DFT results

When Ba2Sn3Bi2 intermetallic (C2/m) is calculated with r2SCAN+rVV10, the spectral reflectance R(λ) at 450 nm is 57 %, the spectral reflectance R(λ) at 550 nm is 56 %, the spectral reflectance R(λ) at 633 nm is 58 % and the spectral reflectance R(λ) at 650 nm is 58 %.
When ScPdP (Pnma) is calculated with r²SCAN, the spectral reflectance R(λ) at 450 nm is 48 %, the spectral reflectance R(λ) at 550 nm is 51 %, the spectral reflectance R(λ) at 633 nm is 51 % and the spectral reflectance R(λ) at 650 nm is 51 %.
We ran r²SCAN on SrRh3BAs (Cmcm) and found that its spectral reflectance R(λ) at 450 nm is 43 %, its spectral reflectance R(λ) at 550 nm is 51 %, its spectral reflectance R(λ) at 633 nm is 51 % and its spectral reflectance R(λ) at 650 nm is 51 %.
When MgTa2Pt9 intermetallic (P4/mmm) is calculated with r²SCAN, the spectral reflectance R(λ) at 450 nm is 63 %, the spectral reflectance R(λ) at 550 nm is 57 %, the spectral reflectance R(λ) at 633 nm is 58 % and the spectral reflectance R(λ) at 650 nm is 57 %.
When CaNiIr2Al4 intermetallic (R-3m) is calculated with r²SCAN, the spectral reflectance R(λ) at 450 nm is 46 %, the spectral reflectance R(λ) at 550 nm is 55 %, the spectral reflectance R(λ) at 633 nm is 59 % and the spectral reflectance R(λ) at 650 nm is 59 %.
We ran r²SCAN on YSc2Zn3 intermetallic (P4/mmm) and found that its spectral reflectance R(λ) at 450 nm is 46 %, its spectral reflectance R(λ) at 550 nm is 49 %, its spectral reflectance R(λ) at 633 nm is 49 % and its spectral reflectance R(λ) at 650 nm is 49 %.
When MgSb3 (magnesium antimonide) (Pmm2) is calculated with r2SCAN+rVV10, the spectral reflectance R(λ) at 450 nm is 55 %, the spectral reflectance R(λ) at 550 nm is 64 %, the spectral reflectance R(λ) at 633 nm is 62 % and the spectral reflectance R(λ) at 650 nm is 61 %.
When SrAuSn intermetallic (P-6m2) is calculated with r²SCAN, the spectral reflectance R(λ) at 450 nm is 42 %, the spectral reflectance R(λ) at 550 nm is 50 %, the spectral reflectance R(λ) at 633 nm is 62 % and the spectral reflectance R(λ) at 650 nm is 62 %.
We ran r²SCAN on YZnGe (yttrium zinc germanide) (P63/mmc) and found that its spectral reflectance R(λ) at 450 nm is 47 %, its spectral reflectance R(λ) at 550 nm is 50 %, its spectral reflectance R(λ) at 633 nm is 54 % and its spectral reflectance R(λ) at 650 nm is 54 %.
We ran r²SCAN on CaPd2Cu3 (P6/mmm) and found that its spectral reflectance R(λ) at 450 nm is 47 %, its spectral reflectance R(λ) at 550 nm is 53 %, its spectral reflectance R(λ) at 633 nm is 59 % and its spectral reflectance R(λ) at 650 nm is 59 %.
We ran r2SCAN+rVV10 on Ba2CaYSe4 (P2/m) and found that its spectral reflectance R(λ) at 450 nm is 16 %, its spectral reflectance R(λ) at 550 nm is 11 %, its spectral reflectance R(λ) at 633 nm is 7 % and its spectral reflectance R(λ) at 650 nm is 7 %.
We ran r2SCAN+rVV10 on Sn5PTe4 (Imm2) and found that its spectral reflectance R(λ) at 450 nm is 64 %, its spectral reflectance R(λ) at 550 nm is 69 %, its spectral reflectance R(λ) at 633 nm is 70 % and its spectral reflectance R(λ) at 650 nm is 70 %.
We ran r²SCAN on Pd4Cu4Zn intermetallic (I4/mmm) and found that its spectral reflectance R(λ) at 450 nm is 53 %, its spectral reflectance R(λ) at 550 nm is 60 %, its spectral reflectance R(λ) at 633 nm is 64 % and its spectral reflectance R(λ) at 650 nm is 64 %.
We ran r²SCAN on Sr2Ir3PdSn4 (P-4m2) and found that its spectral reflectance R(λ) at 450 nm is 45 %, its spectral reflectance R(λ) at 550 nm is 55 %, its spectral reflectance R(λ) at 633 nm is 59 % and its spectral reflectance R(λ) at 650 nm is 60 %.
We ran r²SCAN on Ta4GeC2Sb (P-6m2) and found that its spectral reflectance R(λ) at 450 nm is 50 %, its spectral reflectance R(λ) at 550 nm is 53 %, its spectral reflectance R(λ) at 633 nm is 57 % and its spectral reflectance R(λ) at 650 nm is 58 %.
When Ag3In8Ga (Pm-3m) is calculated with r²SCAN, the spectral reflectance R(λ) at 450 nm is 81 %, the spectral reflectance R(λ) at 550 nm is 83 %, the spectral reflectance R(λ) at 633 nm is 83 % and the spectral reflectance R(λ) at 650 nm is 83 %.